{"compound": "rhombohedral LaAlO3", "space_group": "R-3c", "system": "F on O's site next to Sr on La's site", "method": "HSE06 hybrid DFT", "ε(+1/0) − Ev [eV]": 0.09, "Ec − ε(+1/0) [eV]": 5.37}
{"compound": "CdSb-type zinc monoantimonide", "system": "N(Sb)", "method": "HSE06 hybrid DFT", "ε(0/-2) − Ev [eV]": 0.29, "Ec − ε(0/-2) [eV]": 0.33}
{"compound": "SrZn2As2", "space_group": "P-3m1", "system": "Fe on Zn's site", "method": "HSE06 hybrid DFT", "ε(0/-1) − Ev [eV]": 1.04, "Ec − ε(0/-1) [eV]": 0.11}
{"compound": "ZrO2 (zirconia)", "space_group": "Pca21, #29", "system": "Mn(i)", "method": "r²SCAN with HSE06 band edges", "ε(0/-1) − Ev [eV]": 4.21, "Ec − ε(0/-1) [eV]": 1.28, "ε(-1/-2) − Ev [eV]": 4.99, "Ec − ε(-1/-2) [eV]": 0.50}
{"compound": "Ga3InN4", "space_group": "P-43m, #215", "system": "Fe(Ga)", "method": "r²SCAN with HSE06 band edges", "ε(+2/+1) − Ev [eV]": 0.15}
{"compound": "ilmenite-type lithium niobate", "space_group": "R-3, #148", "system": "Nb(Li)", "method": "r²SCAN with HSE06 band edges", "remark": "further charges may be stable", "ε(+1/-2) − Ev [eV]": 4.56, "Ec − ε(+1/-2) [eV]": 0.94, "ε(-2/-3) − Ev [eV]": 4.84, "Ec − ε(-2/-3) [eV]": 0.65, "ε(-3/-4) − Ev [eV]": 5.03, "Ec − ε(-3/-4) [eV]": 0.46}
{"compound": "C12H16CaK2N12O16", "space_group": "C2/m, #12", "system": "V(H), crystallographic position 8j, x/a = 0.18, y/b = 0.31, z/c = 0.17", "method": "r²SCAN+rVV10 with HSE06 band edges", "ε(+1/0) − Ev [eV]": 1.11, "Ec − ε(+1/0) [eV]": 5.09, "ε(0/-1) − Ev [eV]": 1.94, "Ec − ε(0/-1) [eV]": 4.26}
{"compound": "Cu2CdGeSe4", "space_group": "Pmn21", "system": "F on Se's site, site 4b at 0.23 0.85 0.86", "method": "HSE06 hybrid DFT", "remark": "further charges may be stable", "ε(+1/-1) − Ev [eV]": 0.87, "Ec − ε(+1/-1) [eV]": 0.07}
{"compound": "tetragonal rutile tin dioxide", "system": "Si(Sn)", "method": "r²SCAN with HSE06 band edges", "ε(+1/0) − Ev [eV]": 0.72, "Ec − ε(+1/0) [eV]": 2.12}
{"compound": "CdCu2SSe3Si", "space_group": "Cm, #8", "system": "F(Se), Wyckoff position 2a (0.64, 0, 0.22)", "method": "DD-RSH-CAM", "ε(+1/0) − Ev [eV]": 2.00, "Ec − ε(+1/0) [eV]": 0.18}
{"compound": "roquesite (copper indium sulfide)", "system": "Mg(In)", "method": "HSE06 hybrid DFT", "ε(0/-1) − Ev [eV]": 0.07, "Ec − ε(0/-1) [eV]": 1.13}
{"compound": "Al4As3Sb", "space_group": "P-43m, #215", "system": "As(i)", "method": "r²SCAN+rVV10 with HSE06 band edges", "remark": "further charges may be stable", "ε(+3/+1) − Ev [eV]": 0.12, "Ec − ε(+3/+1) [eV]": 1.24, "ε(+1/-1) − Ev [eV]": 0.99, "Ec − ε(+1/-1) [eV]": 0.37}
{"compound": "double perovskite InO6Sr2Ta", "system": "V(Ta)", "method": "DD-RSH-CAM", "ε(+3/+2) − Ev [eV]": 2.01, "Ec − ε(+3/+2) [eV]": 5.23}
{"compound": "AsIn2P", "space_group": "P-4m2, #115", "system": "Cr(In)", "method": "HSE06 hybrid DFT", "ε(0/-1) − Ev [eV]": 0.75, "Ec − ε(0/-1) [eV]": 0.14}
{"compound": "monoclinic hafnium oxide", "space_group": "P21/c, #14", "system": "Nb(Hf)", "method": "r²SCAN with HSE06 band edges", "ε(+1/0) − Ev [eV]": 3.81, "Ec − ε(+1/0) [eV]": 1.87, "Ec − ε(0/-1) [eV]": 1.23, "Ec − ε(-1/-2) [eV]": 0.03}
{"compound": "O6PtSr3Zn", "space_group": "R-3c, #167", "system": "Co(Zn)", "method": "r²SCAN with HSE06 band edges", "ε(+2/+1) − Ev [eV]": 0.22}